Crystal  Space group  Theory  Bulk modulus K [GPa]
Sc12Hf11WN24  P-3m1  r2SCAN meta-GGA  247
Mg4Ag11Be  Amm2  r2SCAN meta-GGA  90
SnBeK₂Se₄  I4̄2m, #121  DFT (PBEsol)  26
orthorhombic PbSrO₃  Pnma, #62  r2SCAN meta-GGA  124